TASK gives interstitial C near the interface of nitrided SiO2 on 4H-SiC(11-20) (0.9 Å into the 4H-SiC from interface 2, bonded to 1 C + 2 Si at charge +2, bonded to 4 Si at charge -2) (remark: one site in one model; one charge is only metastable; the defect moves or rebonds away from this site; its depth differs with its charge; the same calculation in HSE06 missed its lab check) an Et − Ev (+2/+1), 4H-SiC of -0.47 eV.